G0W0@ωB97X-D3(BJ)//ωB97X-D3(BJ) gives gaseous tBuOH (name: tert-butanol) a vertical ionization energy from occupied level 7 (counted from the HOMO, degenerate levels as one) of 14.2 eV, a vertical ionization energy from occupied level 8 (counted from the HOMO, degenerate levels as one) of 14.7 eV, a vertical ionization energy from occupied level 9 (counted from the HOMO, degenerate levels as one) of 15.7 eV, a vertical ionization energy from occupied level 10 (counted from the HOMO, degenerate levels as one) of 16.8 eV and a vertical ionization energy from occupied level 11 (counted from the HOMO, degenerate levels as one) of 19.2 eV.
rev-vdW-DF2 on r2SCAN+rVV10 geometries predicts that one Ar atom on free-standing monolayer 1H-MoSe2 with O in place of one Se of the upper face (remark: r2SCAN+rVV10 missed its lab check on the few such cases measured; bonds of the sheet break open; new bonds form within the sheet; partly strain, at r2SCAN+rVV10's lattice constant) has a permeation transition-state energy relative to the gas phase of 8.34 eV.
r²SCAN predicts that a Zn atom (neighbours O at 1.95, 2.07 and 2.17 Å; H at 1.65 Å; nearest metal Zn at 2.80 Å; 1.65 Å from the defect) at an O vacancy with one H 2.7 Å away (charge 0; as H on metal; the missing O was bonded to 1 In and 3 Zn; the metals nearest to the vacant site are Zn at 1.9 Å, Zn at 2.0 Å, In at 2.2 Å, Zn at 2.2 Å and Zn at 3.1 Å) in amorphous InGaZnO_x (In/Ga/Zn molar ratio 5/1/6) (remark: not checked against measurements; a learned potential made the glass; it may ionize in a larger cell; the isotropic part lacks core polarization; this form is never the stable one in HSE06) has an isotropic ⁶⁷Zn hyperfine coupling constant of 104 MHz, a ⁶⁷Zn hyperfine principal value (smallest in magnitude) of 97.0 MHz, a zinc-67 principal hyperfine parameter A of intermediate magnitude of 98.0 MHz and a principal ⁶⁷Zn HFCC (largest in magnitude) of 118 MHz.
r²SCAN predicts that a Zn atom (bonded to 4 O; 3.82 Å from the defect) at an O vacancy holding two H (charge 0; as two H on metals; the missing O was bonded to 1 Ga and 3 Zn; nearest metals Ga at 1.8 Å, Zn at 2.0 Å, Zn at 2.7 Å, Zn at 2.8 Å and Zn at 3.1 Å) in amorphous GaZnO_x (Ga/Zn = 1/5) (remark: such values missed their lab check; a learned potential made the glass) has a ⁶⁷Zn quadrupole coupling constant (C_Q) of 24.8 MHz and an asymmetry parameter of the nuclear quadrupole interaction of 0.27.
r2SCAN+rVV10 predicts that the etch step (*Si)(*SiH)SiI2 + I(g) → (*SiH)SiI3 + *Si• (I• breaking the Si-Si back bond; once the site has reacted with 1 HI) on Si(110) with one H on each top Si atom (1.25 nm² cell) (remark: without the halogen atom's spin-orbit coupling) has a ZPE correction to the adsorption energy before reaction of 0.01 eV and a ΔZPE of reaction (separated reactants → product) of 0.03 eV.
HISS predicts that Co on Si's site near the interface of pseudomorphic Si0.75Ge0.25 on Si(001) (2.1 Å into the Si0.75Ge0.25 from interface 1, at a site bonded to 4 Si) (remark: one site in one model) has a defect transition level (0/-1) above E_V of Si0.75Ge0.25 of 0.41 eV and a defect transition level (-1/-2) above E_V of Si0.75Ge0.25 of 0.80 eV.
r²SCAN predicts that the Si–Sc complex (Si_C–Sc_Si) in 4H-carborundum (4H polytype, charge +3, on the Si site with 4 C at 1.88 to 1.89 Å and the C site with 4 Si at 1.89 Å, atom: Si with 4 C at 1.82 to 1.91 Å, 1 Sc at 2.30 Å and 3 Si at 2.40 to 2.44 Å, part of the defect) has a Si Bader charge q (ground state) of 2.71 e.
HSE06 ΔSCF on r2SCAN geometries predicts that a Zn atom (neighbours O at 2.00, 2.06, 2.08, 2.15 and 2.15 Å; nearest metal Zn at 3.04 Å; 2.56 Å from the defect) at interstitial H (charge +1; as a hydroxyl; nearest metals In at 2.4 Å, In at 2.4 Å, Ga at 2.4 Å, Zn at 2.6 Å and Zn at 3.2 Å) in amorphous InGaZnO_x (In/Ga/Zn molar ratio 3/1/2) (remark: not checked against measurements; a learned potential made the glass; without the cell's charged background, about 0.2 eV higher per unit of positive charge) has a Zn 2p core-level shift (CLS) from the mean Zn binding energy in the pristine film of 0.20 eV.
ωB97M-V//ωB97X-D3(BJ) predicts that the gas-phase dissociative ionization e⁻ + W(CO)4(thf) → W(CO)4 + THF⁺ + 2 e⁻ (thf: tetrahydrofuran) (remark: not checked against measurements) has a minimum energy thermochemically required for the reaction at 0 K of 10.77 eV.
r2SCAN + Kubo-Greenwood on PBEsol geometries gives randomly placed Ar atoms on Ir sites in iridium (Fm-3m) (5.8 per 100 lattice sites, atoms at rest, averaged over directions) an electrical resistivity in the T → 0 limit of 29.6 μΩ-cm and a specific residual resistivity of the defects ρ_0/c of 5.1 μΩ cm per % of sites.
LC-ωPBE-D3(BJ)/SMD//B3LYP-D4 gives HCl-induced splitting of Y(OH)2(H2O)-OY(OH)2(H2O) (Y2O3 model cluster) at its Y–O bond under aqueous conditions (3 further explicit waters, etchant at 1 mol/L, its parts already together, an alternative to the lowest path found, a path on which the metal first binds the new group) (remark: this method missed its lab check; the metal has fewer neighbors than in many solids, so may react far more easily than its film; the metal may hold too few waters; ωB97M-V's barriers on metals are below measured ones; forms with a further bridge, which can be much lower, were left out) a maximum Gibbs energy rise from the reactants or any minimum to a later transition state at 25 °C of 51.1 kJ mol⁻¹.
HSE06 on r2SCAN geometries gives an O atom (bonded to 4 Zn; 3.97 Å from the defect) at interstitial H (charge -1; as a hydroxyl; nearest metals Zn at 2.5 Å, Zn at 2.5 Å, Zn at 2.5 Å, Zn at 2.8 Å and Ga at 3.2 Å) in amorphous In-Ga-Zn oxide (In:Ga:Zn = 1:1:4) (remark: such values missed their lab check; a learned potential made the glass; it may ionize in a larger cell; metals trap two of the electrons, and in HSE06 such forms are almost never as stable as charge +1) a C_Q (e²qQ/h) of ¹⁷O of 3.96 MHz.
r²SCAN predicts that an In atom (bonded to 5 O; 3.03 Å from the defect) at interstitial H (charge +1; as a hydroxyl; nearest metals In at 2.6 Å, In at 2.7 Å, In at 2.7 Å, In at 3.0 Å and In at 3.1 Å) in amorphous InGaZnO_x (In/Ga/Zn molar ratio 4/1/1) (remark: not checked against measurements; a learned potential made the glass; without the cell's charged background, about 0.2 eV higher per unit of positive charge; with the core hole its sign may differ) has an initial-state In 1s core-level shift (CLS) from the mean In binding energy in the defect-free film of -0.05 eV and an initial-state In 1s core-level shift (CLS) from the same atom's binding energy in the pristine structure of 0.11 eV.
r²SCAN predicts that a Zn atom (bonded to 4 O; 3.82 Å from the defect) at an O vacancy holding one H (charge +1; as H on metal; the missing O was bonded to 2 Ga and 1 Zn; nearest metals Zn at 1.9 Å, Ga at 2.0 Å, Ga at 2.4 Å, Zn at 3.2 Å and Ga at 3.3 Å) in amorphous GaZnO_x (Ga/Zn = 1/2) (remark: not checked against measurements; a learned potential made the glass; without the cell's charged background, about 0.2 eV higher per unit of positive charge; with the core hole its sign may differ) has an initial-state Zn 1s core-level shift (CLS) from the mean Zn binding energy in the defect-free film of 0.14 eV and an initial-state Zn 1s core-level shift (CLS) from the same atom's binding energy in the pristine structure of 0.17 eV.
r2SCAN+rVV10 on rescaled rev-vdW-DF2 geometries predicts that outward diffusion of B at the Co/Si-terminated CoSi2(110) surface (1.2 B atoms/nm², from its most stable site up to 2.15 Å deep to that on the surface) (remark: not checked against measurements; a host atom moved far off its site) has an overall barrier height excluding zero-point energy of 0.36 eV.
r2SCAN+rVV10 on r2SCAN geometries gives cleavage through a sheet of Sn on Cu sites in the (111) plane of copper (Fm-3m) (9.04 Sn per nm² or 1 per 2 primitive cells of the plane, neutral cell, cut between atomic planes 2.06 Å apart) (remark: not checked against measurements; the guests by themselves already part the crystal) an ideal work of separation to form two relaxed surfaces of 1.762 J/m2.
optB88-vdW on rev-vdW-DF2 geometries predicts that an ordered monolayer of the phosphonic acid C6H6F9O3P (R-PO(OH)2 → RPO3H* + H*, R = 1H,1H,2H,2H-perfluorohexyl, H* on a surface anion) on bare monoclinic ZrO2(-111) (2.25 molecules per nm², 1 per cell) (remark: this kind of calculation missed its lab check; such changes were mostly too negative; protons moved, so the layer isn't quite the equation's product) has a ΔΦ (vacuum level shift, no band bending) of 0.19 eV.
r2SCAN+rVV10 predicts that monoclinic (P21/c) Hf0.25Zr0.75O2 with Ge on 3.12% of the cation sites (stress-free, one quasi-random Zr24Hf7GeO64 cell) (remark: not checked against measurements) has an E − E_Pca2_1 of -32.9 meV per formula unit.
DD-r2SCAN predicts that the vacancy–Al complex (V_N–Al_Si) in beta-trisilicon tetranitride (P63/m) (on the N site with 3 Si neighbours at a mean 1.73 Å, net spin 1 μB at charge +1 and 0 μB at charge 0) (remark: one charge is never the lowest (negative U); from an extrapolated curve; such barriers missed their lab check, and real ones can be far lower) has a classical thermal barrier for hole capture from the 1D configuration-coordinate model, starting charge state 0 of 0.02 eV and a non-radiative hole-capture barrier by Marcus theory, starting from charge state 0 of 0.03 eV.
PBEsol ΔSCF on r2SCAN+rVV10 geometries gives an N atom (in C5H16NSi2; bonded to H and 2 Si, and to Al of the surface) of reacted SiMe3(NHSiMe3) (split into C5H16NSi2 (on Al and N) and CH3 (on Al)) on clean AlN(10-10) surface (coverage 0.59 per nm²) (remark: its lab check passed, but had no case like this; other products may be lower) a N 1s core ionization energy (relative to the vacuum level of the surface with no adsorbate, calibrated using one experimental peak) of 404.01 eV and a ΔBE(N 1s) vs. the substrate peak of 2.65 eV.
LAK on r2SCAN geometries predicts that an O atom (bonded to 3 Ga at 1.87 to 2.09 Å) in amorphous In-Ga-Zn oxide (In:Ga:Zn = 1:4:1) (defect-free, quenched sample 4) (remark: such values missed their lab check; a learned potential made the glass) has a C_Q (e²qQ/h) of ¹⁷O of 4.84 MHz.
binary-encounter-Bethe (BEB) theory on G0W0 levels//ωB97X-D3(BJ) predicts that gaseous TiCl2(OMe)2 (name: dichlorodimethoxotitanium) (remark: not checked against measurements) has a total electron-impact ionization cross section Q_ion(12 eV) of 0.290 Å², a total electron-impact ionization cross section Q_ion(15 eV) of 2.60 Å², a total electron-impact ionization cross section Q_ion(20 eV) of 6.91 Å², a total electron-impact ionization cross section Q_ion(30 eV) of 13.2 Å², a total electron-impact ionization cross section Q_ion(50 eV) of 18.4 Å² and a total electron-impact ionization cross section Q_ion(70 eV) of 19.7 Å².
r²SCAN predicts that the recoil ejection of Si from the surface of bare NiSi(010), in the setting Pnma, whose b is the shortest axis (kick 25° from the outward normal at a random open azimuth to the Si atom, which has 4 Si-Ni and 1 Si-Si bonds to the surface and lies 0.01 Å below the highest atom, 1.13 nm² cell at 0 K) (remark: not checked against measurements) has an unrelaxed removal energy of neutral Si (all atoms fixed) of 6.17 eV.
rev-vdW-DF2 gives a 5-layer stack of BN in Ab Ca Bc Ca Ac stacking (sites lettered from the bottom, anions in capitals) (remark: not checked against measurements; this method probably binds layers somewhat too strongly) an interlayer binding energy per interface of 21.27 meV/Å².